Simulation summary

* AlAgGeSe₄ (space group I4̄, No. 82): HSE06, on the structure from r2SCANh ε∞ (HSE06) 6.43
* kotoite-type Mn₃B₂O₆: HSE06, on the structure from r2SCAN+U ε∞ (HSE06) 3.30